DFT-r2SCAN predicts that orthorhombic ErSeO$_{3}$Cl in Pnma has a highest spin moment of any atom of 2.917 μ_B.

rVV10 gives a 2D sheet of monoclinic MgV$_{2}$Cl$_{6}$ in C2/m (1 monolayer) (remark: not the ground state) a highest spin moment of any atom of 2.585 μ_B.

DFT-HSE06 gives Re incorporated on the Ag sublattice in monoclinic AgNCO in P2$_{1}$/m (sublattice concentration 1/8) (remark: doubtful: the result may have an error that comes from the set-up or the analysis) a highest spin moment of any atom of 2.094 μ_B.

DFT-r2SCAN gives tetragonal Ba$_{3}$IrO$_{7}$(100) in P4/mbm (slab thickness = 3.9 Å) (remark: doubtful) a highest spin moment of any atom of 0.435 μ_B.

r²SCAN+D3(BJ)-ATM gives a neutral Be interstitial in monoclinic BeV$_{2}$O$_{6}$ in C2 (36-atom supercell) (remark: doubtful: differences from other cells or methods may come from unequal k-meshes, smearings or other settings) a highest spin moment of any atom of 0.740 μ_B.

DFT (LDA) predicts that orthorhombic TiVO$_{4}$ in Pmc2$_{1}$ has a highest spin moment of any atom of 1.071 μ_B.

DFT-PBEsol predicts that rhombohedral HoCsSe$_{2}$ in R$\bar{3}$m (remark: doubtful: the cells may be in different spin or electronic states, so their differences needn't come from the stated change) has a highest spin moment of any atom of 3.788 μ_B.

vdW-DF2 predicts that tetragonal BaCe$_{2}$ZnS$_{5}$ in I4/mcm has a highest spin moment of any atom of 0.964 μ_B.

DFT-HSE06 predicts that orthorhombic Al1 O3 Ti1 in Pnma has a highest spin moment of any atom of 0.911 μ_B.

DFT-HSE06 predicts that tetragonal USbS(100) in P4/nmm (slab thickness = 4.0 Å) has a highest spin moment of any atom of 2.441 μ_B.

DFT-r2SCAN predicts that monoclinic Mg$_{12}$W$_{6}$O$_{29}$N in Cm has a highest spin moment of any atom of 0.627 μ_B.

DFT (LDA) gives rhombohedral KVS$_{2}$O$_{8}$ in R$\bar{3}$ a highest spin moment of any atom of 2.047 μ_B.

DFT-PBEsol gives the (001) surface of MnTiO3 in Pnma (10.2 Å film) (remark: not the ground state) a highest spin moment of any atom of 3.953 μ_B.

DFT-PBEsol predicts that cubic WMo$_{2}$Cr in F$\bar{4}$3m (remark: doubtful) has a highest spin moment of any atom of 0.234 μ_B.

PBEsol0 gives rhombohedral NaTiAlTaO$_{6}$ in R3 a highest spin moment of any atom of 0.739 μ_B.

PBEsol+U gives monoclinic LiCrGe$_{2}$O$_{6}$(010) in C2/c (slab thickness = 8.5 Å) a highest spin moment of any atom of 2.963 μ_B.

HSEsol gives orthorhombic Sr$_{3}$EuMg$_{4}$Bi$_{8}$ in Amm2 a highest spin moment of any atom of 7.008 μ_B.

DFT-HSE06 predicts that CsCo2S2 in I4/mmm has a highest spin moment of any atom of 2.299 μ_B.

rev-vdW-DF2 predicts that the (001) surface of alpha-Sr2VO4 in I4/mmm (18.9 Å film) (remark: doubtful: differences from other cells or methods may come from unequal k-meshes, smearings or other settings) has a highest spin moment of any atom of 0.700 μ_B.

DFT (LDA) predicts that rhombohedral CdMnBr$_{4}$ in R$\bar{3}$m has a highest spin moment of any atom of 4.335 μ_B.

TASK predicts that rhombohedral Ag$_{2}$Cr$_{3}$TaS$_{8}$ in R$\bar{3}$m has a highest spin moment of any atom of 3.357 μ_B.

PBEsol+SOC gives cubic BaSrUNiO$_{6}$ in F$\bar{4}$3m a highest spin moment of any atom of 1.433 μ_B and a largest orbital moment magnitude on any atom of 0.188 μ_B.

DFT-r2SCAN predicts that trigonal SrCoAsO$_{6}$ in P312 has a highest spin moment of any atom of 1.337 μ_B.

DFT-HSE06 predicts that monoclinic PtNi$_{2}$Ag$_{3}$O$_{6}$(010) in C2/m (slab thickness = 9.0 Å) has a highest spin moment of any atom of 1.610 μ_B.

Hartree-Fock gives Ag incorporated on the Cd sublattice in tetragonal CdIn$_{2}$O$_{4}$ in I4$_{1}$/amd (sublattice concentration 1/4) (remark: doubtful: the run may have ended in a false, metastable or unconverged electronic or spin state) a highest spin moment of any atom of 0.285 μ_B.

HLE17 gives haydeeite (MgH$_{6}$Cu$_{3}$O$_{6}$Cl$_{2}$) a highest spin moment of any atom of 0.587 μ_B.

PBEsol+SOC gives hexagonal Gd$_{3}$CoAlS$_{7}$ in P6$_{3}$ (remark: doubtful) a highest spin moment of any atom of 6.732 μ_B and a largest orbital moment magnitude on any atom of 0.073 μ_B.

TASK predicts that Zn incorporated on the Au sublattice in tetragonal Cs$_{3}$Au$_{2}$I in P4/mmm (25% Zn substitution) has a highest spin moment of any atom of 0.073 μ_B.

WC predicts that monoclinic Cs$_{4}$RhO$_{4}$ in C2/m has a highest spin moment of any atom of 1.413 μ_B.

optB88-vdW gives tetragonal Li$_{2}$VGeO$_{5}$ in P4/nmm a highest spin moment of any atom of 0.963 μ_B.

DFT-r2SCAN gives the (010) surface of Na2AuCoO4 in Amm2 (7.2 Å film) (remark: not the ground state) a highest spin moment of any atom of 1.627 μ_B.

DFT (LDA) predicts that TlGeVCl6 in P312 has a highest spin moment of any atom of 2.210 μ_B.